Calculated properties

[r2SCAN] Na2HPO3 (P21/c): Na-projected ⟨ωph⟩ = 188 1/cm, H-projected ⟨ωph⟩ = 1437 1/cm, P-projected ⟨ωph⟩ = 582 1/cm, O-projected ⟨ωph⟩ = 463 1/cm
[r²SCAN+rVV10] CrSe4Te2W2 (Pc, No. 7): Cr-projected ⟨ωph⟩ = 211 1/cm, W-projected ⟨ωph⟩ = 161 1/cm, Te-projected ⟨ωph⟩ = 112 1/cm, Se-projected ⟨ωph⟩ = 196 1/cm